{"formula": "TaNbO5", "sg": "Pmn21", "case": "+1% axial strain in the [001] direction", "xc": "DFT (PBE)", "largest O–ligand distance in the first coordination shell [Å]": 2.275, "mean transverse normal strain [%]": -0.338}
{"formula": "YInN2", "sg": "R-3m", "xc": "DFT (PBE)", "elastic constant C13 [GPa]": 79.64, "elastic constant C33 [GPa]": 297.7, "elastic constant C44 [GPa]": 77.64, "Poisson's ratio (Voigt–Reuss–Hill average)": 0.258, "longitudinal acoustic velocity (polycrystalline average) [km s⁻¹]": 6.311, "polycrystalline shear wave velocity [km s⁻¹]": 3.603}
{"formula": "ScYAl2O6", "sg": "P-3m1", "case": "under an applied pressure of 2.5 GPa", "xc": "DFT (PBE)", "a [Å]": 3.344, "c-axis length [Å]": 11.53, "calculated density [g/cm^3]": 4.222, "mean nearest-neighbor separation [Å]": 1.931, "shortest O nearest-neighbour distance [Å]": 1.841, "largest O–ligand distance in the first coordination shell [Å]": 1.931}
{"formula": "Sr2Sn2Se3Te3", "sg": "Cm", "xc": "MACE-MPA-0 (machine-learned potential)", "remark": "doubtful: it relaxed to a cell whose proportions differ from the given one's by over 8%", "formation enthalpy [eV/atom]": -0.82}